Calculated properties

Formula & Space group & Theory & Compression modulus [GPa] \\
\hline
hexagonal AlFeSm$_{3}$S$_{7}$ & #173 & r²SCAN & 66 \\
triclinic Y$_{2}$BaSi$_{2}$O$_{7}$F$_{2}$ & #2 & r²SCAN & 94 \\
Mg2ZnTe3 & Cc & r2SCAN+rVV10 & 43 \\
tetragonal TiZrAs & #139 & r²SCAN & 145 \\